First-principles data

| Formula | Symmetry | Case | Method | Largest site-to-site difference in E_B(O 1s) in r2SCAN+U [eV] |
|---|---|---|---|---|
| CsTaW6SbO24(NO2) | R3 | element: O | r²SCAN+U, with a core hole | 7.27 |